gaseous BaCp2 by PBE0-D3(BJ) → d_min(Ba-C), central atom to ligand 2.908 Å, longest Ba–C coordination distance at the Ba center 2.955 Å, q_IAO of the central Ba 1.93 e, central-atom Ba charge from Bader charge analysis 1.46 e
gaseous Ba(iPrCp)2 by PBE0-D3(BJ) → d_min(Ba-C), central atom to ligand 2.896 Å, longest Ba–C coordination distance at the Ba center 2.955 Å, q_IAO of the central Ba 1.91 e, central-atom Ba charge from Bader charge analysis 1.44 e